CaNa$_{2}$SSnTe$_{3}$ [Cm]
functional: PBEsol
remark: doubtful
directional harmonic mean hole mass ⟨1/m$_{h}$*⟩⁻¹: 0.974 m0

Au$_{2}$BeBrI$_{3}$ [Cm]
functional: r2SCAN
remark: doubtful: this method may have relaxed the cell to another structure than the given one
directional harmonic mean hole mass ⟨1/m$_{h}$*⟩⁻¹: 0.734 m0

CsLiSe [P4/nmm]
functional: LDA
directional harmonic mean hole mass ⟨1/m$_{h}$*⟩⁻¹: 0.861 m0
Hill shear modulus: 14.76 GPa
Young's modulus E in the Hill approximation: 37.01 GPa
elastic tensor component C$_{11}$: 47.88 GPa
elastic tensor component C$_{12}$: 10.78 GPa

AgBC$_{4}$NP$_{3}$ [R3m]
functional: PBEsol+D3(BJ)
remark: doubtful
directional harmonic mean hole mass ⟨1/m$_{h}$*⟩⁻¹: 1.676 m0

Cl$_{6}$CsNaSr$_{2}$ [R3]
functional: vdW-DF2
remark: doubtful
directional harmonic mean hole mass ⟨1/m$_{h}$*⟩⁻¹: 3.619 m0

BaGaO$_{5}$Ta [C2/c]
functional: vdW-DF-cx
directional harmonic mean hole mass ⟨1/m$_{h}$*⟩⁻¹: 2.664 m0

BrCaI$_{2}$K [P1]
functional: MS-PBEl
remark: doubtful
directional harmonic mean hole mass ⟨1/m$_{h}$*⟩⁻¹: 3.546 m0

KAlSbH [R3m]
functional: WC
directional harmonic mean hole mass ⟨1/m$_{h}$*⟩⁻¹: 0.259 m0
Hill shear modulus: 16.05 GPa
Young's modulus E in the Hill approximation: 40.29 GPa
elastic tensor component C$_{11}$: 65.68 GPa
elastic tensor component C$_{12}$: 22.90 GPa

ordered Mg$_{0.5}$Cd$_{0.5}$O [R3m]
functional: PBEsol
remark: doubtful
directional harmonic mean hole mass ⟨1/m$_{h}$*⟩⁻¹: 0.579 m0

Ag2BaGeCl6 [R3]
functional: PBEsol
remark: doubtful
directional harmonic mean hole mass ⟨1/m$_{h}$*⟩⁻¹: 1.410 m0

ordered Cs$_{0.25}$K$_{0.75}$H [I4/mmm]
functional: WC
directional harmonic mean hole mass ⟨1/m$_{h}$*⟩⁻¹: 0.865 m0

Na2Hg2TeSe [C2/m]
functional: LMBJ
directional harmonic mean hole mass ⟨1/m$_{h}$*⟩⁻¹: 0.532 m0

Al$_{3}$AsInP$_{2}$Sb [Amm2]
functional: r²SCAN+SOC
remark: doubtful: the gap is so narrow that the bands may be inverted
directional harmonic mean hole mass ⟨1/m$_{h}$*⟩⁻¹: 0.219 m0

AlBr$_{4}$I$_{2}$MgTl [C2]
functional: r2SCAN
remark: doubtful
directional harmonic mean hole mass ⟨1/m$_{h}$*⟩⁻¹: 0.944 m0

ClF$_{3}$Pt$_{2}$Te$_{2}$ [P1]
functional: r²SCAN+rVV10
remark: doubtful
directional harmonic mean hole mass ⟨1/m$_{h}$*⟩⁻¹: 1.843 m0

CdMgS$_{6}$Zn$_{4}$ [P3m1]
functional: TASK
directional harmonic mean hole mass ⟨1/m$_{h}$*⟩⁻¹: 0.721 m0

Y2Cl3I3 [P-6]
functional: SG4
directional harmonic mean hole mass ⟨1/m$_{h}$*⟩⁻¹: 0.572 m0

B$_{2}$FeInO$_{6}$ [R-3]
functional: PBEsol
remark: not the ground state
directional harmonic mean hole mass ⟨1/m$_{h}$*⟩⁻¹: 2.082 m0
Hill shear modulus: 79.91 GPa
Young's modulus E in the Hill approximation: 207.9 GPa
elastic tensor component C$_{11}$: 346.5 GPa
elastic tensor component C$_{12}$: 142.5 GPa
elastic tensor component C$_{13}$: 114.2 GPa

F$_{6}$GeSr [Fm-3m]
functional: PBEsol
remark: doubtful: two programs disagree under PBEsol
directional harmonic mean hole mass ⟨1/m$_{h}$*⟩⁻¹: 6.215 m0

As$_{2}$Ga$_{4}$PSb [P-42m]
functional: r2SCAN
directional harmonic mean hole mass ⟨1/m$_{h}$*⟩⁻¹: 0.118 m0
Hill shear modulus: 45.61 GPa
Young's modulus E in the Hill approximation: 112.5 GPa
elastic tensor component C$_{11}$: 115.2 GPa
elastic tensor component C$_{12}$: 48.02 GPa

F$_{6}$MgNa$_{2}$Zn [Fm-3m]
functional: HSE06
remark: doubtful
directional harmonic mean hole mass ⟨1/m$_{h}$*⟩⁻¹: 4.472 m0

CdCu$_{2}$Se$_{2}$SiTe$_{2}$ [C2]
functional: HISS
directional harmonic mean hole mass ⟨1/m$_{h}$*⟩⁻¹: 0.283 m0
Hill shear modulus: 26.22 GPa
Young's modulus E in the Hill approximation: 68.43 GPa
highest Γ-point phonon frequency of the simulation cell: 418.1 cm^-1
ν$_{H}$: 0.305
isotropic aggregate V$_{P}$: 4.075 km/s

BrCl$_{5}$GaGeRb [P1]
functional: PBEsol+D3(BJ)
remark: doubtful
directional harmonic mean hole mass ⟨1/m$_{h}$*⟩⁻¹: 4.167 m0

PbS$_{5}$Sn$_{4}$ [R-3m]
functional: vdW-DF2
remark: doubtful: the gap is so narrow that the bands may be inverted
directional harmonic mean hole mass ⟨1/m$_{h}$*⟩⁻¹: 0.109 m0